vapor-phase protolysis AlH(CH<sub>3</sub>)<sub>2</sub> + CH<sub>3</sub>CH(CH<sub>3</sub>)OH -> AlH(CH<sub>3</sub>CH(CH<sub>3</sub>)O)(CH<sub>3</sub>) + CH<sub>4</sub> / transition-state theory with Eckart tunneling on CCSD(T)//ωB97X-D3(BJ) (remark: the same calculation in ωB97M-V missed its lab check on rates; overstated, as the saddle lies below the reactants) / common logarithm of the high-pressure limiting rate coefficient in cm³ molecule⁻¹ s⁻¹ at 100 °C -12.9 / common logarithm of the high-pressure limiting rate coefficient in cm³ molecule⁻¹ s⁻¹ at 200 °C -13.4 / common logarithm of the high-pressure limiting rate coefficient in cm³ molecule⁻¹ s⁻¹ at 300 °C -13.7 / common logarithm of the high-pressure limiting rate coefficient in cm³ molecule⁻¹ s⁻¹ at 400 °C -13.9
silyl-transfer reaction SnCl<sub>2</sub> + Si<sub>2</sub>Cl<sub>6</sub> → Sn(SiCl<sub>3</sub>)Cl + SiCl<sub>4</sub> in the gas phase / transition-state theory with Eckart tunneling on PW6B95-D3(BJ)//ωB97X-D3(BJ) (remark: not checked against measurements) / common logarithm of the high-pressure limiting rate coefficient in cm³ molecule⁻¹ s⁻¹ at 100 °C -31.2 / common logarithm of the high-pressure limiting rate coefficient in cm³ molecule⁻¹ s⁻¹ at 200 °C -27.9 / common logarithm of the high-pressure limiting rate coefficient in cm³ molecule⁻¹ s⁻¹ at 300 °C -25.7 / common logarithm of the high-pressure limiting rate coefficient in cm³ molecule⁻¹ s⁻¹ at 400 °C -24.2
ligand redistribution WO2Cl2(g) + AlH(CH3)2(g) → WH(O)2Cl(g) + Al(CH3)2Cl(g) / transition-state theory with Eckart tunneling on r2SCAN-D4//ωB97X-D3(BJ) (remark: not checked against measurements; in ωB97M-V at 300 °C it's limited by collisions, so only an upper bound; overstated, as the saddle lies below the reactants) / common logarithm of the high-pressure limiting rate coefficient in cm³ molecule⁻¹ s⁻¹ at 100 °C -9.5 / common logarithm of the high-pressure limiting rate coefficient in cm³ molecule⁻¹ s⁻¹ at 200 °C -9.5 / common logarithm of the high-pressure limiting rate coefficient in cm³ molecule⁻¹ s⁻¹ at 300 °C -9.6 / common logarithm of the high-pressure limiting rate coefficient in cm³ molecule⁻¹ s⁻¹ at 400 °C -10.1
homogeneous gas reaction in which MoBr<sub>4</sub> and SiCl<sub>4</sub> swap ligands to yield MoBr<sub>3</sub>Cl and SiBrCl<sub>3</sub> / transition-state theory with Eckart tunneling on PBE0-D3(BJ)//ωB97X-D3(BJ) (remark: not checked against measurements; a lower saddle may exist) / common logarithm of the high-pressure limiting rate coefficient in cm³ molecule⁻¹ s⁻¹ at 100 °C -29.1 / common logarithm of the high-pressure limiting rate coefficient in cm³ molecule⁻¹ s⁻¹ at 200 °C -26.0 / common logarithm of the high-pressure limiting rate coefficient in cm³ molecule⁻¹ s⁻¹ at 300 °C -24.0 / common logarithm of the high-pressure limiting rate coefficient in cm³ molecule⁻¹ s⁻¹ at 400 °C -22.6
gas-phase abstraction Ir(Me-amd)(CO)<sub>2</sub> + Cl → Ir(CH<sub>3</sub>NC(CH<sub>3</sub>)NCH<sub>2</sub>)(CO)<sub>2</sub> + HCl, Me-amd: N,N'-dimethylacetamidinate / transition-state theory with Eckart tunneling on PW6B95-D3(BJ)//ωB97X-D3(BJ) (remark: not checked against measurements; in ωB97M-V at 300 °C it's limited by collisions, so only an upper bound; overstated, as the saddle lies below the reactants; the pair may be trapped as a complex) / common logarithm of the high-pressure limiting rate coefficient in cm³ molecule⁻¹ s⁻¹ at 100 °C -9.4 / common logarithm of the high-pressure limiting rate coefficient in cm³ molecule⁻¹ s⁻¹ at 200 °C -9.4 / common logarithm of the high-pressure limiting rate coefficient in cm³ molecule⁻¹ s⁻¹ at 300 °C -9.3 / common logarithm of the high-pressure limiting rate coefficient in cm³ molecule⁻¹ s⁻¹ at 400 °C -9.3
gas-phase reaction WCl5 + cyclo[OSiH2OSiH2OSiH2OSiH2] → W(OSiH2OSiH2OSiH2OSiH2Cl)Cl4, second reactant: a molecular model of a siloxane ring of four Si; surface modeled: silica / transition-state theory with Eckart tunneling on PW6B95-D3(BJ)//ωB97X-D3(BJ) (ωB97X-V for some structures) (remark: not checked against measurements; strong spin-orbit coupling is left out) / common logarithm of the high-pressure limiting rate coefficient in cm³ molecule⁻¹ s⁻¹ at 100 °C -19.0 / common logarithm of the high-pressure limiting rate coefficient in cm³ molecule⁻¹ s⁻¹ at 200 °C -18.4 / common logarithm of the high-pressure limiting rate coefficient in cm³ molecule⁻¹ s⁻¹ at 300 °C -17.9 / common logarithm of the high-pressure limiting rate coefficient in cm³ molecule⁻¹ s⁻¹ at 400 °C -17.5
gas-phase reaction (MeCp)PtMe3 + CH<sub>3</sub>CH<sub>2</sub>OH → Pt(CH<sub>3</sub>CH<sub>2</sub>O)(CH<sub>3</sub>)<sub>3</sub> + MeCpH, MeCpH: 1-methylcyclopentadiene / transition-state theory with Eckart tunneling on ωB97M-V//ωB97X-D3(BJ) (remark: this method missed its lab check on rates) / common logarithm of the high-pressure limiting rate coefficient in cm³ molecule⁻¹ s⁻¹ at 100 °C -29.3 / common logarithm of the high-pressure limiting rate coefficient in cm³ molecule⁻¹ s⁻¹ at 200 °C -25.7 / common logarithm of the high-pressure limiting rate coefficient in cm³ molecule⁻¹ s⁻¹ at 300 °C -23.9 / common logarithm of the high-pressure limiting rate coefficient in cm³ molecule⁻¹ s⁻¹ at 400 °C -22.6
homogeneous gas reaction in which GeCl<sub>4</sub> and SiF<sub>4</sub> swap ligands to yield GeCl<sub>3</sub>F and SiClF<sub>3</sub> / transition-state theory with Eckart tunneling on PBE0-D3(BJ)//ωB97X-D3(BJ) (remark: not checked against measurements) / common logarithm of the high-pressure limiting rate coefficient in cm³ molecule⁻¹ s⁻¹ at 100 °C -37.6 / common logarithm of the high-pressure limiting rate coefficient in cm³ molecule⁻¹ s⁻¹ at 200 °C -32.6 / common logarithm of the high-pressure limiting rate coefficient in cm³ molecule⁻¹ s⁻¹ at 300 °C -29.3 / common logarithm of the high-pressure limiting rate coefficient in cm³ molecule⁻¹ s⁻¹ at 400 °C -27.0